First-principles data

When the reaction BH2* → BH* + H* (decomposition of an adsorbed fragment; the group's H moves to a surface Si atom that is three or more bonds from its site, and its B atom bonds to a surface Si atom that is two bonds from its site) at the two atoms of one dimer (Si-BH2 and Si-H) on otherwise clean Si(001)-2×1, strained by +1.5% in its plane (2.44 nm² cell) is calculated with r2SCAN+rVV10 (remark: a bare dimer is flat rather than buckled in some state; on this stretched face a flat dimer may be lower; other bonds change too; the surface rearranged as it relaxed), the zero-point correction to the activation barrier is -0.12 eV and the difference in zero-point energy between products and reactants (products minus reactants) is 0.01 eV.